Pt3 Se4 Te2 (C2/m, #12), (010) slab, film thickness 3.9 Å | PBEsol | surface energy γ: 0.65 J/m^2